Within r2SCAN, AlAsO4 (aluminum arsenate) (Cmmm, No. 65) (remark: without LO-TO splitting) is found to have an ω_max(Γ) of 863 cm⁻¹. Within WC, tetragonal molybdenum digermanide (+4.5% shear strain between [001] and [100]) (remark: without LO-TO splitting) is found to have an ω_max(Γ) of 271 cm⁻¹.